{"formula": "CsTlGeO4", "sg": "P21/m", "xc": "r2SCAN", "calculated direct gap Eg^dir [eV]": 1.79, "calculated electronic band gap Eg with SOC included [eV]": 1.80}
{"formula": "monoclinic MnSe3Ti", "sg": "C2/m", "xc": "r2SCAN", "electron occupation of the 3d subshell per manganese atom": 5.3, "DOS-weighted average of E − E_VBM over occupied Mn 3d states [eV]": -3.38, "electron occupation of the 3d subshell per titanium atom": 2.6, "DOS-weighted average of E − E_VBM over occupied Ti 3d states [eV]": -3.11, "electron occupation of the 4p subshell per selenium atom": 4.7, "DOS-weighted average of E − E_VBM over occupied Se 4p states [eV]": -3.18}
{"formula": "rhombohedral AuCuNi2Zn4", "sg": "R-3m", "xc": "r2SCAN", "principal EFG component Vzz at the Ni site [×10²¹ V/m²]": -0.18, "quadrupole asymmetry parameter for nickel": 0.00, "unsigned quadrupole coupling constant (QCC) of Ni [MHz]": 0.711, "max. NQR freq. (Ni) [MHz]": 0.355, "principal EFG component Vzz at the Cu site [×10²¹ V/m²]": 0.02}
{"formula": "tetragonal GaRuScZr", "sg": "P4mm", "xc": "r2SCAN", "average Bader charge of Sc [e]": 1.49, "average Bader charge of Zr [e]": 1.38, "average Bader charge of Ru [e]": -1.71, "average Bader charge of Ga [e]": -1.16}
{"formula": "orthorhombic Ce3InPt3Sn2", "sg": "Amm2", "xc": "r2SCAN", "Sn 5p PDOS at EF (states/eV/Sn atom)": 0.14}
{"formula": "tetragonal Au3Ba2Ga4In", "sg": "P-4m2", "xc": "r2SCAN", "remark": "metallic, and in good metals electrons carry most of the heat", "Pugh's ratio B/G": 2.40, "longitudinal wave speed cL [km s⁻¹]": 3.36, "transverse speed of sound [km s⁻¹]": 1.74, "average elastic wave velocity vm [km s⁻¹]": 1.94, "ΘD [K]": 202, "minimal lattice thermal conductivity (k_min) [W/(m·K)]": 0.46}
{"formula": "monoclinic Ag2Au6In", "sg": "C2/m", "xc": "r2SCAN", "ΔHf [eV per atom]": -0.1}
{"formula": "SnP2O6", "sg": "C2221", "xc": "r2SCAN", "calculated minimum vertical band gap in the presence of SOC [eV]": 4.31}
{"formula": "Co2Se3S", "sg": "C2/m", "xc": "r²SCAN+rVV10", "average Bader volume of Co [Å^3]": 9.8, "average Bader volume of Se [Å^3]": 21.2, "average Bader volume of S [Å^3]": 19.4}
{"formula": "monoclinic CoCu3Pd6", "sg": "P21/m", "xc": "r2SCAN", "ΔHf [eV per atom]": -0.1}
{"formula": "monoclinic Br2Cu3O6Te2", "sg": "C2/m", "xc": "r²SCAN+U+rVV10", "electron occupation of the 4p subshell per bromine atom": 5.6, "DOS-weighted average of E − E_VBM over occupied Br 4p states [eV]": -1.39, "electron occupation of the 2p subshell per oxygen atom": 5.1, "DOS-weighted average of E − E_VBM over occupied O 2p states [eV]": -3.15}
{"formula": "Mg3BiSb", "sg": "P3m1", "xc": "r²SCAN+rVV10", "unsigned quadrupole coupling constant (QCC) of Sb [MHz]": 27.8, "max. NQR freq. (Sb) [MHz]": 8.33}